Relaxed structures from a DFT study of interstitial Ni at the perfect screw dislocation in GaAs (F-43m)

They can include metastable forms and reference structures, such as a clean host or a free molecule. Learned potentials proposed many of the starting structures, and made any amorphous part.

The defect in the dipole's cell (As288Ga288Ni, charge +1), relaxed in r2SCAN:
577
Lattice="21.2493 -19.6576 2.0034 20.655 19.6576 -2.0062 0 0 16.0337" pbc="T T T"
Ga 30.105 10.234 -0.979
As 13.839 9.347 -0.754
As 27.776 9.458 -0.768
Ga 13.836 6.892 -0.678
As 25.466 6.179 -0.566
Ga 16.152 10.18 -0.601
Ga 23.121 10.263 -0.573
As 16.15 12.636 -0.57
Ga 25.427 13.563 -0.601
As 18.509 6.125 -0.506
Ga 20.818 6.966 -0.488
As 20.808 9.422 -0.534
As 23.113 12.721 -0.514
Ga 18.459 13.477 -0.48
Ga 18.538 3.672 -0.357
As 18.434 15.931 -0.336
Ga 20.734 16.785 -0.304
Ga 23.221 0.437 -0.048
Ga 40.722 0.402 0.018
As 20.657 19.235 -0.036
Ga 5.787 0.484 0.11
As 25.691 -3.666 0.405
Ga 14.121 -2.954 0.385
As 5.686 2.924 0.386
Ga 35.979 3.619 0.43
Ga 28.003 -2.828 0.496
Ga 29.971 0.486 0.522
As 33.668 2.764 0.611
Ga 8.001 3.696 0.623
As 11.851 -3.88 0.694
As 8.007 6.161 0.737
As 30.407 -6.953 0.849
Ga 11.809 -6.296 0.772
Ga 31.284 6.954 0.893
As 10.335 9.396 0.986
As 31.288 9.412 0.975
As 9.457 -6.968 1.115
Ga 10.328 6.936 1.067
Ga 32.718 -6.155 1.197
As 28.941 6.238 1.198
Ga 12.667 10.167 1.209
As 32.706 -3.679 1.275
As 12.728 2.784 1.334
Ga 28.95 3.807 1.259
Ga 26.613 10.284 1.276
As 15.017 6.089 1.371
Ga 24.3 7 1.444
As 17.323 9.378 1.42
As 24.294 9.457 1.413
As 26.614 12.746 1.353
Ga 14.981 13.448 1.423
Ga 7.04 -2.765 1.523
Ga 15.031 3.632 1.524
As 21.988 6.158 1.524
Ga 17.331 6.922 1.476
Ga 19.635 10.217 1.471
As 19.624 12.673 1.518
Ga 21.933 13.516 1.515
As 4.738 -3.635 1.579
Ga 35.029 -2.926 1.577
As 26.659 2.898 1.587
As 10.714 -0.566 1.663
As 19.707 2.852 1.686
Ga 22.007 3.703 1.671
As 21.898 15.969 1.672
As 34.903 -0.478 1.913
Ga 12.949 0.37 1.923
Ga 26.583 0.431 1.943
As 17.498 -0.453 2.03
As 24.321 -0.401 2.014
Ga 2.279 0.44 1.999
Ga 19.786 0.404 1.98
Ga 37.222 0.376 2.004
As 6.958 -0.33 2.093
As 20.004 -16.806 2.29
Ga 22.306 -15.952 2.306
As 22.191 -3.694 2.3
Ga 17.568 -2.905 2.282
Ga 24.49 -2.843 2.342
As 22.282 -13.498 2.447
As 19.919 -6.988 2.448
As 15.267 -3.75 2.407
As 37.17 2.818 2.383
Ga 4.531 3.731 2.407
Ga 17.624 -12.74 2.492
Ga 24.593 -12.662 2.521
As 17.618 -10.282 2.545
Ga 19.93 -9.444 2.496
Ga 15.277 -6.205 2.542
Ga 22.228 -6.148 2.455
As 15.309 -13.576 2.59
As 24.591 -10.203 2.553
As 26.909 -6.906 2.614
As 29.261 -3.625 2.623
Ga 10.612 -2.911 2.614
Ga 26.905 -9.362 2.686
As 9.175 3.014 2.724
Ga 32.479 3.66 2.741
Ga 12.963 -9.476 2.757
As 12.966 -7.026 2.773
Ga 29.239 -6.098 2.791
As 32.475 6.121 2.832
Ga 29.968 0.655 3.05
Ga 30.111 10.254 3.031
Ga 9.075 0.609 3.069
As 11.522 6.106 3.138
As 33.922 -7.041 3.193
Ga 8.287 -6.096 3.182
Ga 11.523 3.639 3.234
Ga 27.774 7.024 3.248
Ga 31.571 -2.918 3.329
As 30.123 3.06 3.255
Ga 13.842 6.91 3.335
As 13.835 9.368 3.26
As 27.78 9.477 3.253
As 8.313 -3.626 3.359
As 25.464 6.193 3.443
Ga 16.152 10.187 3.408
Ga 23.12 10.254 3.435
As 16.147 12.643 3.439
Ga 25.424 13.553 3.398
As 18.504 6.113 3.505
Ga 20.815 6.958 3.52
As 20.806 9.414 3.474
As 23.111 12.711 3.493
Ga 18.456 13.482 3.53
As 36.224 -3.755 3.559
Ga 3.542 -2.83 3.641
As 16.22 2.812 3.591
Ga 25.479 3.738 3.568
Ga 38.523 -2.905 3.689
As 23.178 2.892 3.694
Ga 18.531 3.657 3.658
As 18.43 15.938 3.677
Ga 20.729 16.791 3.711
As 38.459 -0.453 3.945
As 27.873 -0.333 3.941
As 3.385 -0.391 3.986
As 20.943 -0.424 4.011
Ga 16.272 0.374 3.981
Ga 23.209 0.444 3.988
Ga 33.911 0.377 4.046
Ga 40.749 0.403 3.998
As 20.641 19.241 3.99
As 13.943 -0.479 4.076
Ga 5.653 0.441 4.072
As 23.478 -16.769 4.287
Ga 18.825 -15.996 4.326
As 18.733 -3.725 4.301
Ga 21.031 -2.874 4.275
As 31.679 -0.57 4.296
Ga 18.758 -6.18 4.447
As 25.689 -3.64 4.405
Ga 14.08 -2.924 4.395
As 5.707 2.909 4.395
Ga 35.991 3.64 4.45
As 18.8 -13.54 4.474
As 25.76 -13.473 4.531
Ga 21.112 -12.696 4.46
As 21.103 -10.239 4.503
Ga 23.418 -9.4 4.54
As 16.451 -7.018 4.532
As 23.409 -6.941 4.483
Ga 27.993 -2.776 4.47
Ga 14.147 -12.753 4.64
Ga 16.456 -9.472 4.567
Ga 25.723 -6.101 4.574
As 33.687 2.792 4.631
Ga 28.073 -12.655 4.703
As 14.145 -10.303 4.712
As 28.075 -10.203 4.711
As 11.746 -3.658 4.68
Ga 7.995 3.833 4.682
Ga 11.759 -6.143 4.773
As 7.986 6.254 4.76
Ga 30.401 -9.427 4.938
As 30.411 -6.972 4.853
Ga 31.283 6.958 4.899
As 10.337 9.409 4.994
As 31.288 9.416 4.98
As 9.45 -6.94 5.131
Ga 10.331 6.952 5.072
Ga 32.763 -6.3 5.187
As 32.807 -3.882 5.25
As 28.948 6.218 5.223
Ga 12.668 10.169 5.243
Ga 28.928 3.772 5.317
Ga 26.601 10.298 5.286
As 12.72 2.736 5.372
As 15.012 6.073 5.381
As 17.322 9.376 5.427
As 24.291 9.453 5.425
As 26.598 12.749 5.366
Ga 14.983 13.442 5.442
Ga 7.059 -2.807 5.497
Ga 15.028 3.609 5.543
As 21.988 6.159 5.535
Ga 17.326 6.917 5.485
Ga 24.297 6.996 5.458
Ga 19.636 10.217 5.478
As 19.628 12.675 5.525
Ga 21.94 13.52 5.521
As 4.744 -3.651 5.578
Ga 35.076 -2.956 5.577
As 26.635 2.936 5.591
Ga 9.039 0.557 5.675
As 19.716 2.852 5.697
Ga 22.018 3.705 5.683
As 21.91 15.977 5.677
As 35.139 -0.505 5.927
Ga 26.678 0.493 5.891
As 17.512 -0.455 5.989
As 6.829 -0.387 6.024
As 24.4 -0.381 6.006
Ga 2.278 0.44 6.046
Ga 19.798 0.404 5.977
Ga 37.382 0.378 6.012
Ga 12.851 0.331 6.138
As 20.007 -16.807 6.294
Ga 22.308 -15.959 6.31
As 22.205 -3.682 6.314
Ga 17.566 -2.904 6.282
As 15.266 -3.754 6.391
Ga 24.506 -2.827 6.355
As 37.196 2.813 6.384
Ga 4.528 3.73 6.39
As 22.285 -13.503 6.453
Ga 17.631 -12.73 6.503
Ga 24.596 -12.663 6.53
Ga 19.936 -9.436 6.508
As 19.926 -6.979 6.461
Ga 15.279 -6.208 6.539
Ga 22.236 -6.138 6.465
As 15.318 -13.561 6.609
As 17.624 -10.273 6.559
As 24.587 -10.208 6.559
As 26.897 -6.931 6.614
As 29.218 -3.663 6.593
Ga 12.963 -9.472 6.732
Ga 26.905 -9.389 6.687
As 12.961 -7.018 6.721
As 9.169 2.87 6.657
Ga 29.219 -6.123 6.786
Ga 10.61 -3.011 6.826
Ga 32.449 3.656 6.754
As 32.463 6.12 6.84
As 31.656 -0.595 6.852
Ga 30.108 10.247 7.04
Ga 31.557 -3.026 7.128
As 10.696 -0.586 7.085
As 11.506 6.102 7.141
As 33.921 -7.042 7.245
Ga 8.267 -6.101 7.204
Ga 11.477 3.64 7.209
Ga 27.765 7.053 7.242
As 30.111 2.95 7.267
Ga 13.836 6.891 7.343
As 13.84 9.345 7.271
As 27.772 9.492 7.255
As 8.271 -3.645 7.399
Ga 16.153 10.179 7.418
Ga 23.123 10.264 7.445
Ga 25.429 13.561 7.418
As 18.511 6.126 7.514
As 25.468 6.191 7.457
Ga 20.82 6.968 7.531
As 20.81 9.423 7.484
As 16.15 12.635 7.452
As 23.113 12.721 7.505
Ga 18.459 13.476 7.539
As 36.221 -3.762 7.589
Ga 3.558 -2.824 7.644
As 16.243 2.819 7.606
Ga 25.492 3.735 7.611
Ga 38.518 -2.91 7.708
As 23.19 2.891 7.712
Ga 18.541 3.674 7.665
As 18.435 15.931 7.687
Ga 20.734 16.785 7.716
Ga 33.807 0.329 7.849
As 38.46 -0.462 8.007
As 3.483 -0.38 8.003
As 20.971 -0.411 8.027
As 27.745 -0.407 7.967
Ga 16.429 0.384 7.982
Ga 23.279 0.443 8.005
Ga 40.736 0.403 8.035
Ga 29.919 0.619 8.048
As 20.655 19.234 7.988
As 14.188 -0.5 8.062
Ga 5.786 0.484 8.128
As 23.472 -16.767 8.3
Ga 18.838 -15.987 8.335
As 18.733 -3.712 8.309
Ga 21.038 -2.863 8.287
As 25.692 -3.659 8.414
Ga 14.123 -2.95 8.404
As 5.686 2.924 8.403
Ga 35.98 3.611 8.44
As 18.809 -13.535 8.481
As 25.762 -13.472 8.543
Ga 21.117 -12.695 8.465
As 21.107 -10.239 8.51
Ga 23.419 -9.403 8.55
As 16.444 -7.007 8.542
As 23.408 -6.947 8.492
Ga 18.756 -6.17 8.456
Ga 28.006 -2.831 8.497
Ga 14.135 -12.737 8.649
Ga 16.45 -9.465 8.576
Ga 25.721 -6.115 8.58
As 33.668 2.74 8.603
Ga 8.001 3.697 8.639
Ga 28.069 -12.634 8.747
As 14.128 -10.274 8.72
As 28.073 -10.185 8.736
As 11.854 -3.875 8.711
Ga 11.813 -6.29 8.79
As 8.007 6.163 8.754
Ga 30.406 -9.418 8.95
As 30.401 -6.955 8.857
Ga 31.298 6.975 8.912
As 10.333 9.401 9.002
As 31.296 9.43 8.993
As 9.46 -6.957 9.133
Ga 10.327 6.94 9.083
Ga 32.721 -6.183 9.187
As 32.724 -3.715 9.229
As 28.947 6.294 9.214
Ga 12.661 10.18 9.228
Ga 28.974 3.882 9.288
Ga 26.614 10.289 9.307
As 12.726 2.787 9.351
As 15.016 6.093 9.392
As 17.322 9.381 9.439
As 24.295 9.461 9.434
As 26.614 12.749 9.377
Ga 14.973 13.453 9.44
Ga 7.04 -2.764 9.541
Ga 15.029 3.635 9.542
As 21.991 6.16 9.543
Ga 17.33 6.925 9.494
Ga 24.301 7.005 9.466
Ga 19.634 10.219 9.489
As 19.623 12.674 9.538
Ga 21.932 13.516 9.533
As 4.739 -3.636 9.597
Ga 35.038 -2.926 9.58
As 26.701 2.935 9.61
As 10.711 -0.564 9.679
As 19.714 2.854 9.705
Ga 22.015 3.705 9.692
As 21.897 15.969 9.692
As 34.907 -0.483 9.905
Ga 12.945 0.372 9.94
Ga 2.278 0.439 10.02
Ga 19.802 0.407 10.005
Ga 37.227 0.371 10.006
Ga 26.762 0.481 10.007
As 17.509 -0.448 10.05
As 24.46 -0.375 10.067
As 6.957 -0.329 10.112
As 20.006 -16.806 10.308
Ga 22.308 -15.952 10.324
As 22.222 -3.677 10.32
Ga 17.574 -2.9 10.301
As 15.273 -3.745 10.425
Ga 24.532 -2.828 10.375
As 37.164 2.812 10.398
Ga 4.531 3.731 10.425
As 22.282 -13.498 10.464
Ga 17.626 -12.74 10.508
Ga 24.592 -12.664 10.538
Ga 19.936 -9.439 10.514
As 19.93 -6.979 10.466
Ga 22.241 -6.135 10.473
Ga 30.261 0.722 10.515
As 15.31 -13.58 10.603
As 17.622 -10.279 10.562
As 24.589 -10.205 10.569
As 26.901 -6.914 10.628
Ga 15.283 -6.199 10.56
As 29.232 -3.647 10.628
Ga 10.611 -2.909 10.631
Ga 26.901 -9.368 10.702
As 9.174 3.015 10.742
Ga 32.504 3.669 10.741
Ga 12.972 -9.466 10.774
As 12.972 -7.017 10.79
Ga 29.228 -6.112 10.803
As 32.488 6.126 10.843
Ga 9.074 0.61 11.086
Ga 30.113 10.253 11.052
As 33.91 -7.025 11.214
Ga 8.288 -6.094 11.202
Ga 31.552 -2.969 11.227
As 30.16 3.039 11.222
As 11.521 6.11 11.155
Ga 11.522 3.643 11.25
Ga 27.784 7.012 11.286
As 13.829 9.381 11.28
As 27.784 9.469 11.282
As 8.313 -3.624 11.377
Ga 13.838 6.919 11.353
Ga 16.148 10.193 11.425
Ga 25.424 13.553 11.42
As 18.502 6.115 11.521
As 25.468 6.194 11.464
Ga 20.813 6.96 11.537
As 20.805 9.416 11.491
Ga 23.118 10.256 11.455
As 16.139 12.65 11.458
As 23.111 12.712 11.511
Ga 18.45 13.485 11.547
As 36.208 -3.75 11.579
As 16.218 2.812 11.605
Ga 25.492 3.741 11.591
Ga 38.51 -2.904 11.707
Ga 3.542 -2.832 11.66
As 23.191 2.891 11.712
Ga 18.528 3.659 11.672
As 18.42 15.941 11.696
Ga 20.721 16.792 11.728
As 31.695 -0.604 11.873
As 38.437 -0.453 11.967
As 3.384 -0.392 12.006
As 20.977 -0.42 12.025
Ga 16.265 0.374 11.992
Ga 23.258 0.441 12.006
Ga 40.733 0.401 12.019
As 20.631 19.241 12.008
As 13.937 -0.479 12.09
As 28.153 -0.312 12.101
Ga 5.651 0.441 12.091
Ga 33.899 0.373 12.062
As 23.477 -16.77 12.305
Ga 18.82 -15.998 12.342
As 18.744 -3.721 12.317
Ga 21.044 -2.871 12.291
As 25.731 -3.629 12.431
Ga 14.078 -2.924 12.41
As 5.708 2.909 12.413
As 18.799 -13.54 12.492
As 25.76 -13.473 12.548
Ga 21.111 -12.696 12.477
As 21.106 -10.237 12.52
As 16.456 -7.015 12.549
As 23.418 -6.935 12.501
Ga 18.765 -6.176 12.464
Ga 28.052 -2.768 12.533
Ga 35.978 3.629 12.47
Ga 16.461 -9.469 12.583
Ga 23.42 -9.397 12.558
Ga 25.735 -6.093 12.594
As 33.67 2.783 12.65
Ga 14.156 -12.749 12.654
Ga 28.073 -12.653 12.72
As 14.15 -10.299 12.728
As 28.075 -10.201 12.728
As 11.744 -3.658 12.697
Ga 7.995 3.835 12.7
Ga 11.759 -6.143 12.791
As 7.986 6.257 12.777
As 30.406 -6.964 12.87
Ga 31.284 6.936 12.917
Ga 30.401 -9.419 12.955
As 10.336 9.416 13.012
As 31.286 9.398 12.996
Ga 10.332 6.957 13.089
As 9.45 -6.941 13.15
Ga 32.749 -6.252 13.205
As 32.758 -3.826 13.249
As 28.967 6.134 13.236
Ga 12.66 10.194 13.26
Ga 26.603 10.291 13.309
Ni 30.194 -0.003 13.426
As 12.719 2.735 13.388
Ga 28.96 3.655 13.36
As 15.01 6.074 13.394
As 17.32 9.377 13.441
As 24.291 9.452 13.442
As 26.599 12.744 13.386
Ga 7.059 -2.807 13.515
As 21.985 6.159 13.549
Ga 17.324 6.918 13.5
Ga 24.295 6.995 13.476
Ga 19.634 10.219 13.494
As 19.626 12.676 13.539
Ga 14.974 13.453 13.46
Ga 21.938 13.521 13.537
As 4.744 -3.651 13.597
Ga 35.041 -2.945 13.592
As 26.635 2.91 13.611
Ga 15.025 3.61 13.556
Ga 9.039 0.557 13.692
As 19.711 2.852 13.707
Ga 22.013 3.705 13.692
As 21.909 15.977 13.692
Ga 26.724 0.469 13.939
As 17.504 -0.459 13.993
As 35.077 -0.5 13.976
As 6.83 -0.387 14.041
As 24.427 -0.39 14.034
Ga 19.787 0.402 13.972
Ga 37.335 0.367 14.035
Ga 2.272 0.44 14.063
Ga 12.849 0.33 14.153
As 20 -16.808 14.312
Ga 22.303 -15.96 14.326
As 22.212 -3.684 14.331
Ga 17.562 -2.908 14.292
As 15.262 -3.758 14.405
Ga 24.518 -2.837 14.372
As 37.185 2.808 14.405
Ga 4.527 3.73 14.406
As 22.283 -13.504 14.47
Ga 17.627 -12.734 14.521
Ga 24.594 -12.664 14.546
Ga 19.935 -9.438 14.526
As 19.927 -6.981 14.479
Ga 22.238 -6.141 14.483
As 15.314 -13.569 14.626
As 17.622 -10.276 14.576
As 24.587 -10.209 14.577
As 26.9 -6.932 14.636
Ga 15.276 -6.213 14.554
As 29.233 -3.67 14.641
Ga 12.96 -9.481 14.749
Ga 26.905 -9.389 14.705
As 12.958 -7.026 14.737
As 9.169 2.871 14.673
Ga 29.222 -6.124 14.814
Ga 10.609 -3.012 14.843
Ga 32.412 3.618 14.79
As 32.452 6.09 14.861
As 10.695 -0.587 15.103
As 31.6 -0.558 15.14
Ga 8.266 -6.104 15.222
Ga 31.558 -2.978 15.181
Ga 11.478 3.64 15.225
As 11.506 6.102 15.157
Ga 27.777 7.007 15.249
As 33.905 -7.008 15.267
As 30.118 2.77 15.328
As 8.27 -3.647 15.416
As 36.201 -3.751 15.605
As 16.241 2.816 15.619
Ga 25.48 3.724 15.626
Ga 38.503 -2.906 15.726
Ga 3.557 -2.822 15.66
As 23.174 2.887 15.719
Ga 33.764 0.358 15.933
As 38.439 -0.459 16.027
As 3.482 -0.379 16.017
As 20.929 -0.42 16.022
As 27.766 -0.407 16.042
Ga 16.427 0.38 15.992
As 14.187 -0.503 16.075
As 23.47 -16.766 16.316
As 18.722 -3.72 16.322
Ga 21.024 -2.871 16.294
Ga 18.829 -15.992 16.353
As 18.805 -13.539 16.5
Ga 21.114 -12.698 16.482
As 21.105 -10.243 16.528
As 23.407 -6.951 16.51
Ga 18.749 -6.177 16.471
As 25.762 -13.472 16.56
Ga 16.443 -9.474 16.593
Ga 23.417 -9.406 16.567
As 16.437 -7.015 16.558
Ga 25.72 -6.119 16.6
Ga 14.124 -12.754 16.667
As 14.12 -10.288 16.737
Ga 28.069 -12.633 16.765
As 28.075 -10.183 16.754
Ga 30.408 -9.415 16.971
